Simulation summary

solution-phase reaction H$_{2}$O + SiH(GeH$_{3}$)(SiH$_{3}$)$_{2}$ → Si(OH)(GeH$_{3}$)(SiH$_{3}$)$_{2}$ + H$_{2}$ (solvent: water), undissociated molecules at 1 mol/L in pure water, no explicit solvent
functional: DLPNO-CCSD(T)/CBS//B3LYP-D4 plus ωB97M-V/SMD solvation
remark: checked against only a few measurements
Gibbs energy of reaction at 25 °C: -33.2 kJ/mol

aqueous-phase reaction between HBr and Ti(OH)$_{3}$(NHTi(OH)$_{3}$) producing Ti(OH)$_{3}$(NH$_{2}$) and TiBr(OH)$_{3}$, undissociated molecules at 1 mol/L in pure water, no explicit solvent
functional: DLPNO-CCSD(T)/CBS//B3LYP-D4 plus ωB97M-V/SMD solvation
remark: checked against only a few measurements
Gibbs energy of reaction at 25 °C: -113.5 kJ/mol

Si(OH)$_{2}$(NH$_{2}$)(OSiH$_{3}$) + H$_{3}$PO$_{4}$ → Si(OH)$_{2}$(NH$_{2}$)(OP(O)(OH)$_{2}$) + SiH$_{3}$(OH) in water, undissociated molecules at 1 mol/L in pure water, no explicit solvent
functional: ωB97M-V/C-PCM//B3LYP-D4
remark: checked against only a few measurements
Gibbs energy of reaction at 25 °C: 10.0 kJ/mol

solution-phase reaction Si(OH)(CH$_{3}$)(OSiH$_{3}$)$_{2}$ + HF → CH$_{4}$ + SiF(OH)(OSiH$_{3}$)$_{2}$ (solvent: water), undissociated molecules at 1 mol/L in pure water, no explicit solvent
functional: ωB97M-V/C-PCM//B3LYP-D4
remark: checked against only a few measurements
Gibbs energy of reaction at 25 °C: -133.3 kJ/mol